First-principles data

Be4CuZn in F-43m, neutral Cu on the Zn site, periodic cell with 48 atoms / PBE / average outward breathing displacement of the defect's nearest neighbours -0.021 angstrom / displacement d_max of the most displaced host atom 0.027 angstrom
CdHgSSe in P3m1, neutral Hg-site vacancy, periodic cell with 36 atoms / LDA / average outward breathing displacement of the defect's nearest neighbours -0.304 angstrom / displacement d_max of the most displaced host atom 0.361 angstrom
InAl2Sb2As in P3m1, neutral Al-site vacancy (next to 1 As and 3 Sb), periodic cell with 24 atoms / PBEsol / average outward breathing displacement of the defect's nearest neighbours -0.309 angstrom / displacement d_max of the most displaced host atom 0.449 angstrom
TiNbCo4 in F-43m, neutral Nb-site vacancy, periodic cell with 24 atoms / PBEsol / average outward breathing displacement of the defect's nearest neighbours -0.053 angstrom / displacement d_max of the most displaced host atom 0.348 angstrom
GaAlN2 in Pmc21, neutral N-site vacancy (site 1 of 2), periodic cell with 32 atoms / PBE / average outward breathing displacement of the defect's nearest neighbours -0.037 angstrom / displacement d_max of the most displaced host atom 0.109 angstrom
Sc3In3GaN7 in Cm, neutral N-site vacancy (site 2 of 7), periodic cell with 42 atoms / PBEsol / average outward breathing displacement of the defect's nearest neighbours 0.075 angstrom / displacement d_max of the most displaced host atom 0.165 angstrom
AlBP2 in P3m1, neutral B-site vacancy (site 2 of 3), periodic cell with 48 atoms / r2SCAN / average outward breathing displacement of the defect's nearest neighbours -0.337 angstrom / displacement d_max of the most displaced host atom 1.772 angstrom
Th2Ga in I4/mcm, neutral Ga-site vacancy, periodic cell with 24 atoms / r2SCAN / average outward breathing displacement of the defect's nearest neighbours 0.024 angstrom / displacement d_max of the most displaced host atom 0.096 angstrom